{"compound": "amorphous InGaZnO4 (cooled at 270 K/ps)", "system": "O atom (bonded to 1 In and 2 Ga at 1.84 to 2.06 Å), defect-free, quenched sample 2", "method": "HSE06 on r²SCAN geometries", "remark": "such values missed their lab check; a learned potential made the glass", "C_Q (e²qQ/h) of ¹⁷O [MHz]": 5.79}